With r2SCAN+U, we obtain for a neutral O vacancy in double perovskite Ba2NiMoO6 in Fm-3m a change of the net moment by a vacancy of 2 μB.
Calculations on a V(O)[0] center in Mn2FeNbO6 in R3 with r2SCAN+U yield a change of the net moment by a vacancy of 2 μB.
With r2SCAN, we obtain for a neutral O vacancy in Gd2Mo3O12 in Pba2 a change of the net moment by a vacancy of 0.00 μB.
With r2SCAN, we obtain for a neutral O vacancy in NaBiNi2O6 in P312 a change of the net moment by a vacancy of 0.00 μB.
Calculations on a V(S)[0] center in CoTaS4 in P2_1/m with r2SCAN+rVV10 yield a change of the net moment by a vacancy of 0.00 μB.
With r2SCAN, we obtain for a V(Ca)[0] center in calcium ferrite-type CaAl2O4 in Pnma a change of the net moment by a vacancy of 0.00 μB.
Calculations on a V(O)[0] center in CaZrTeO6 in P312 with r2SCAN yield a change of the net moment by a vacancy of 0.00 μB.
With r2SCAN, we obtain for a V(O)[0] center in SnSi4O(AsO4)6 in R-3 a change of the net moment by a vacancy of 0.00 μB.